Computed values

| crystal | space group | system | theory | result |
|---|---|---|---|---|
| m-HfO$_{2}$ | - | Ag interstitial, charge +3, atom: Ag with 4 O at 1.97 to 1.98 Å and 2 Hf at 2.63 Å, part of the defect | r2SCAN | net Bader charge on Ag in the ground state 1.01 e |
| Ir | Fm-3m | Ag on Ir's site | r2SCAN | q$_{Bader}$(Ag) 0.20 e; atomic magnetic moment of silver 0.0 μ_B; relaxation volume 2.2 Å3; shortest silver-iridium distance 2.75 angstrom |
| W | Im$\bar{3}$m | silver on the tungsten sublattice at the γ$_{us}$ configuration for (110) slip by 1/2[1$\bar{1}$1] | r2SCAN | Q$_{Bader}$(Ag), site nearest the fault plane -0.53 e; d$_{min}$(Ag–X) at the site nearest the fault plane, X = any neighboring atom 2.781 angstrom; Bader charge of Ag far from the fault -0.51 e; shortest bond length of Ag in the bulk-like region away from the fault 2.785 angstrom; relaxation volume far from the fault 1.0 Å3 |
| Ru | P6$_{3}$/mmc | Ag solute atom at an Ru lattice site near the I2 SF on (0001) | r2SCAN | Q$_{Bader}$(Ag), site nearest the fault plane -0.11 e; d$_{min}$(Ag–X) at the site nearest the fault plane, X = any neighboring atom 2.731 angstrom; Bader charge of Ag far from the fault -0.12 e; shortest bond length of Ag in the bulk-like region away from the fault 2.7 angstrom; relaxation volume far from the fault 3.1 Å3 |